Calculated properties

When intermetallic Sc4Li2AlGa3 (Amm2) is calculated with r2SCAN meta-GGA, the ΔEf is -0.45 eV atom⁻¹.
We ran HSE12s on Sc5AsSe5 (100) (C2/m) (film thickness 5.7 Å) and found that its work function Φ is 3.65 eV.
When selenium incorporated on the iodine sublattice (Se(I)) (next to 2 I) in SbI3Cl8 (P-1) (with 16.7% selenium) is calculated with DFT-LDA, the cell spin magnetic moment is 0.990 μB and the maximum site-projected spin moment is 0.160 μB.
We ran DFT (PBEsol) on the (111) surface of MgPt3 (Pm-3m) (9.0 Å film) (remark: doubtful) and found that its near-Fermi-level density of states (DOS, window half-width ≈ 0.2 eV) is 0.890 states/eV per atom.
We ran PET-OMat-S (machine-learned potential) on Y2NiAs2 (P63/mmc) and found that its Voigt–Reuss–Hill shear modulus is 49.80 GPa, its Young's modulus E in the Hill approximation is 126.7 GPa, its elastic constant C11 is 166.5 GPa, its elastic constant C12 is 70.46 GPa, its elastic constant C13 is 61.43 GPa and its elastic constant C33 is 123.6 GPa.
We ran PET-OMat-S (machine-learned potential) on intermetallic TiMo (100) (Pmmn) (film thickness 6.6 Å) and found that its surface energy per unit area is 2.07 J m⁻².
When copper incorporated on the iridium sublattice (Cu(Ir)) in intermetallic BaIr2 (P4332) (substitution level 1/16) is calculated with r2SCAN meta-GGA, the ΔE_sub is 1.30 eV.
We ran DFT (PBEsol) on neutral silicon on the magnesium site (Si(Mg)) (8-fold site) in strontium magnesium silicide Sr2Mg5Si3 (P4mm) (30-site supercell, all Δμ = 0 relative to the elemental phases) and found that its E_form is 0.36 eV.
When intermetallic CoPdNi (C2/m) is calculated with r2SCAN+rVV10, the net spin moment is 1.02 Bohr magnetons per atom.
When the (11-20) facet of titanium iridium germanide TiIrGe (P-6m2) (film thickness 8.5 Å) is calculated with MACE-MPA-0 (machine-learned potential), the surface energy per unit area is 1.93 J m⁻².
We ran sX-LDA on a slab model of the (101) surface of CaBaAsF (roughly 8 angstroms thick, using the ordered phase's crystallographic axes, outermost calcium atoms replaced by lead) and found that its electron affinity (EA) is 2.88 eV.
We ran MACE-MPA-0 (machine-learned potential) on Y3Zn2Al3 (Cmcm) and found that its wavenumber of the lowest-lying optical phonon at the Brillouin zone centre (negative if imaginary) is 50.09 1/cm.
When the scandium indium aluminum nitride ScIn2AlN4 (Pm) is calculated with rSCAN, the volume is 13.8 Å3/atom.
We ran SevenNet-0 (machine-learned potential) on CaZrO3 (calcium zirconate) (R-3) and found that its elastic constant C44 is 48.65 GPa, its Poisson's ratio from the Hill-averaged bulk and shear moduli is 0.308, its longitudinal wave velocity of the polycrystalline aggregate is 6.652 km s⁻¹, its polycrystalline shear wave velocity is 3.502 km s⁻¹ and its Debye temperature (elastic) is 482.8 K.
When platinum incorporated on the zinc sublattice (Pt(Zn)) in ZnSe (zinc selenide) (substitution level 1/16) is calculated with optB88-vdW, the cell spin magnetic moment is 1.998 μB and the maximum site-projected spin moment is 0.803 μB.
We ran DFT (PBEsol) on Se substituting for Te (site 1 of 2) in Sn5Te6 (C2/m) (1 in 18) and found that its ΔE_sub is -0.26 eV.